{"compound": "Ti single atom on pristine 1H-phase MoSe2 monolayer, free-standing", "method": "r2SCAN+rVV10", "remark": "this method missed its lab check; the saddle is unconfirmed; the highest hop lies on one face, not in the crossing", "saddle-point energy for permeation relative to the free atom [eV]": -1.41}
{"compound": "one Se atom on free-standing graphene with a divacancy whose 4 rim atoms each carry one H", "method": "r2SCAN+rVV10", "remark": "r2SCAN+rVV10 missed the one such barrier measured", "saddle-point energy for passage through the sheet relative to the isolated atom [eV]": 1.02}
{"compound": "one Ca adatom on free-standing monolayer 1T-PtSe2 with one Pt vacancy", "method": "HSE06+rVV10 on r2SCAN+rVV10 geometries", "remark": "the same calculation in r2SCAN+rVV10 missed its lab check; the atom pulls one of the sheet's from its place", "saddle-point energy for permeation relative to the free atom [eV]": -3.42, "energy at the through-sheet saddle point with respect to an adatom on the defect-free sheet [eV]": -0.73}
{"compound": "isolated Sc atom on a suspended pristine InSe monolayer", "method": "rev-vdW-DF2 on r2SCAN+rVV10 geometries", "remark": "the same calculation in r2SCAN+rVV10 missed its lab check", "saddle-point energy for permeation relative to the free atom [eV]": -2.39}
{"compound": "one O atom on free-standing graphene with a divacancy whose 4 rim atoms are replaced by O", "method": "rev-vdW-DF2 on r2SCAN+rVV10 geometries", "remark": "r2SCAN+rVV10 missed the one such barrier measured; bonds of the sheet break open; changing places with one of the sheet's atoms may be far easier; changing places with one of the sheet's atoms is probably far easier; partly strain, at r2SCAN+rVV10's lattice constant", "saddle-point energy for passage through the sheet relative to the isolated atom [eV]": -2.25, "permeation transition-state energy relative to ½ O2 [eV]": 0.81, "ΔE_TS (permeation, pristine-sheet adatom reference) [eV]": -0.07}
{"compound": "one Hf atom on suspended single-layer 1H-WSe2 with two adjacent Se2 double vacancies, each an empty column", "method": "r2SCAN+rVV10", "remark": "this method missed its lab check", "saddle-point energy for permeation relative to the free atom [eV]": -5.17, "saddle-point energy for Hf permeation through the sheet, relative to bulk Hf [eV]": 1.52, "energy at the through-sheet saddle point with respect to an adatom on the defect-free sheet [eV]": -3.39}
{"compound": "one Re atom on free-standing monolayer 1H-MoS2 with three empty S columns about one ring", "method": "HSE06+rVV10 on r2SCAN+rVV10 geometries", "remark": "the same calculation in r2SCAN+rVV10 missed its lab check", "saddle-point energy for permeation relative to the free atom [eV]": -5.32, "energy at the through-sheet saddle point with respect to an adatom on the defect-free sheet [eV]": -4.00}
{"compound": "one niobium atom on an unsupported 1H-phase MoTe2 monolayer with one tellurium vacancy on the upper side", "method": "r2SCAN+rVV10", "remark": "this method missed its lab check; the top is a crossing of two electronic states", "saddle-point energy for permeation relative to the free atom [eV]": -2.33, "saddle-point energy for Nb permeation through the sheet, relative to bulk Nb [eV]": 4.43, "energy at the through-sheet saddle point with respect to an adatom on the defect-free sheet [eV]": -0.17}
{"compound": "one Si atom on free-standing graphene with a four-atom hole (one C and its three neighbours)", "method": "rev-vdW-DF2 on r2SCAN+rVV10 geometries", "remark": "r2SCAN+rVV10 missed the one such barrier measured; bonds of the sheet break open; partly strain, at r2SCAN+rVV10's lattice constant", "saddle-point energy for passage through the sheet relative to the isolated atom [eV]": -3.01, "ΔE_TS (permeation, pristine-sheet adatom reference) [eV]": -2.32}
{"compound": "one P atom on suspended single-layer hexagonal BN containing a one-ring (six-atom) vacancy with 6 edge atoms each passivated by a single H", "method": "r2SCAN+rVV10", "remark": "not checked against measurements; roughly relaxed, and needn't be a minimum or a saddle", "energy at the narrowest point of the widest pore, relative to the free atom [eV]": 1.42}
{"compound": "one Cl atom on free-standing monolayer h-BN, six-atom hole of one ring", "method": "r2SCAN+rVV10", "remark": "not checked against measurements; roughly relaxed, and needn't be a minimum or a saddle", "energy at the narrowest point of the widest pore, relative to the free atom [eV]": -2.07}